formula; symmetry; system; functional; remark; result
TmAgSe2; P-42_1m; -; r2SCAN; -; "density of states within about 0.2 eV of the Fermi energy 0.590 states/eV per atom; spin polarisation in the vicinity of the Fermi level -75.06 %; max. atomic spin moment m_s 1.701 μ_B"
Mo3Mn5; P4/mmm; -; MVS; doubtful; "density of states within about 0.2 eV of the Fermi energy 0.927 states/eV per atom; spin polarisation in the vicinity of the Fermi level -6.27 %; max. atomic spin moment m_s 2.861 μ_B"
TiWInC; P6_3mc; -; r2SCAN+rVV10; -; density of states within about 0.2 eV of the Fermi energy 0.384 states/eV per atom
YCd3; Cmcm; P = 2 GPa; PBEsol; -; density of states within about 0.2 eV of the Fermi energy 0.572 states/eV per atom
rock-salt cadmium oxide; -; +0.8% equibiaxial strain in (001); WC; -; "density of states within about 0.2 eV of the Fermi energy 0.226 states/eV per atom; mean Fermi velocity ⟨v_F⟩ 2.259 10⁵ m/s"
TiRu2Si; Fm-3m; uniaxial [110] strain of -0.5%; optB88-vdW; -; "density of states within about 0.2 eV of the Fermi energy 0.025 states/eV per atom; strain energy per atom 0.305 meV atom⁻¹; uniaxial stress σ (positive in tension) -1.485 GPa"
ZrPdAuIn; F-43m; -; TM; -; "density of states within about 0.2 eV of the Fermi energy 0.435 states/eV per atom; mean Fermi velocity ⟨v_F⟩ 5.695 10⁵ m/s"
TiRu5Al4; P4/mmm; P = 2.5 GPa; PBEsol; -; density of states within about 0.2 eV of the Fermi energy 0.747 states/eV per atom
CuClI; P-1; uniaxial [100] strain of +0.75%; OFR2; -; density of states within about 0.2 eV of the Fermi energy 0.590 states/eV per atom
C54 TiGe2; Fddd; +2% uniaxial strain along [100]; r2SCAN-L; -; density of states within about 0.2 eV of the Fermi energy 0.356 states/eV per atom
Pt2Al3; P-3m1; uniaxial [11-20] strain of +2%; LAK; -; density of states within about 0.2 eV of the Fermi energy 0.166 states/eV per atom
BaMgZn2; R3m; uniaxial [0001] strain of -2%; HSE06; -; "density of states within about 0.2 eV of the Fermi energy 0.529 states/eV per atom; mean Fermi velocity ⟨v_F⟩ 4.943 10⁵ m/s; uniaxial stress σ (positive in tension) -0.855 GPa"
TiGa2; Cmmm; -; optB86b-vdW; -; density of states within about 0.2 eV of the Fermi energy 0.411 states/eV per atom
Ca2Rh; I4/mmm; -; optB88-vdW; -; "density of states within about 0.2 eV of the Fermi energy 0.542 states/eV per atom; total-energy difference E − E_Fm-3m -45.84 meV atom⁻¹"
Nb3B4; Immm; shear strain of +3% between the [010] and [100] directions; vdW-DF-cx; -; density of states within about 0.2 eV of the Fermi energy 0.296 states/eV per atom
Mg2Sc2Nb; I4/mmm; -; PBEsol; -; density of states within about 0.2 eV of the Fermi energy 0.972 states/eV per atom
MgHfPd2; Fm-3m; -; PBEsol; -; "density of states within about 0.2 eV of the Fermi energy 0.579 states/eV per atom; mean Fermi velocity ⟨v_F⟩ 5.966 10⁵ m/s; polycrystalline shear modulus in the Voigt-Reuss-Hill approximation 44.33 GPa; aggregate Young's modulus Y (VRH) 120.6 GPa; C11 180.6 GPa; C12 125.0 GPa"
CdSnTe2; P4/mmm; in the PbSnTe2 lattice; r2SCAN; -; "density of states within about 0.2 eV of the Fermi energy 0.205 states/eV per atom; mean Fermi velocity ⟨v_F⟩ 6.345 10⁵ m/s; polycrystalline shear modulus in the Voigt-Reuss-Hill approximation 18.38 GPa; aggregate Young's modulus Y (VRH) 45.09 GPa; C11 52.29 GPa; C12 17.57 GPa"
Sc3CoPt2; P4/mmm; (001) plane strained biaxially by +1.5%, remaining dimensions unchanged; PBEsol; -; "density of states within about 0.2 eV of the Fermi energy 0.599 states/eV per atom; MAE per atom (> 0 for easy axis) 0.023 meV atom⁻¹; uniaxial magnetocrystalline anisotropy constant K_u (positive for easy axis) 0.215 MJ/m³; orbital moment m_orb of the most strongly magnetic element 0.046 μ_B; strain energy per atom 6.915 meV atom⁻¹; ⟨σ_∥⟩ (tension positive) 4.467 GPa"
Ti2ReGa2; P4/mbm; -; PBEsol; -; density of states within about 0.2 eV of the Fermi energy 0.392 states/eV per atom
Co2AgCu3; P4/mmm; -; r2SCAN; -; "density of states within about 0.2 eV of the Fermi energy 0.454 states/eV per atom; spin polarisation in the vicinity of the Fermi level -42.42 %; max. atomic spin moment m_s 1.952 μ_B"
Mg2Sc2Ti; I4/mmm; shear strain of +1.5% between the [001] and [110] directions; r2SCAN; -; "density of states within about 0.2 eV of the Fermi energy 0.712 states/eV per atom; strain energy per atom 1.027 meV atom⁻¹; shear stress 0.986 GPa"
NbMoRuPt; F-43m; -; r2SCAN; -; "density of states within about 0.2 eV of the Fermi energy 1.036 states/eV per atom; mean Fermi velocity ⟨v_F⟩ 3.422 10⁵ m/s"
Ga2AsTe; P63/mmc; -; r2SCAN; doubtful; density of states within about 0.2 eV of the Fermi energy 0.358 states/eV per atom
Rh8Au; I4/mmm; -3% equibiaxial strain in (001); PBEsol; -; "density of states within about 0.2 eV of the Fermi energy 1.512 states/eV per atom; strain energy per atom 35.90 meV atom⁻¹; ⟨σ_∥⟩ (tension positive) -14.51 GPa"
FeAg2CuO4; P2/m; shear strain of +4.5% between the [010] and [001] directions; PBEsol; -; "density of states within about 0.2 eV of the Fermi energy 0.489 states/eV per atom; spin polarisation in the vicinity of the Fermi level -52.50 %; max. atomic spin moment m_s 1.473 μ_B; strain energy per atom 1.634 meV atom⁻¹; shear stress 0.988 GPa"
H-phase Ti2AlC; -; -; MS-PBEl; -; density of states within about 0.2 eV of the Fermi energy 0.340 states/eV per atom
cubic Laves phase ZrZn2; -; -; BLYP; -; density of states within about 0.2 eV of the Fermi energy 1.255 states/eV per atom
Pt3Al; Cmmm; -; WC; -; "density of states within about 0.2 eV of the Fermi energy 0.491 states/eV per atom; mean Fermi velocity ⟨v_F⟩ 4.635 10⁵ m/s"
Pt7AlGe2; I4/mmm; -; BEEF-vdW; -; density of states within about 0.2 eV of the Fermi energy 0.429 states/eV per atom
ScSi2; Fm-3m; -; r2SCAN-L; -; "density of states within about 0.2 eV of the Fermi energy 0.502 states/eV per atom; mean Fermi velocity ⟨v_F⟩ 7.282 10⁵ m/s; total-energy difference E − E_Cmcm 589.5 meV atom⁻¹"
CuNiSn; P-62m; in the PdNiSn lattice; PBEsol; -; density of states within about 0.2 eV of the Fermi energy 0.536 states/eV per atom